Experimentally, Bi4Si3O12 (I-43d) has a density of 6.6 g/cm³ (eulytite). r²SCAN gives bismuth orthosilicate (#220) an elastic shear modulus of 55.7 GPa, a modulus of elasticity of 130 GPa, a Poisson's ratio ν of 0.17, a mass per unit volume of 6.74 g/cm^3, a bulk modulus of 65.4 GPa and a universal anisotropy factor A<sub>U</sub> of 0.01.

r²SCAN predicts that Sc<sub>2</sub>IrAu (#123) has a mean Bader atomic volume of scandium of 10.2 Å³, a mean Bader atomic volume of iridium of 25.5 Å³ and a mean Bader atomic volume of gold of 25.9 Å³.